Calculated properties

Crystal, System, Method, Remark, ΔE relative to wurtzite [meV per formula unit]
"Sr/Si co-substituted GaN in the layered hexagonal phase, kept flat, with cation-site fractions of 8.33% and 8.33%, respectively", "zero external stress, random alloy modelled by one Ga40Sr4Si4N48 SQS", DFT-r2SCAN, not checked against measurements, 465.2